When Ba2SrCaO4 [P2/m] (+5.4% [100]/[010] shear strain) is calculated with PBEsol, the mean electronic dielectric constant ε∞ is 4.183 and the long-wavelength index of refraction (isotropic average) is 2.045. We ran PBEsol on In7P5As2 [R3m] (remark: without LO-TO splitting) and found that its highest Γ-point phonon frequency is 325 cm-1.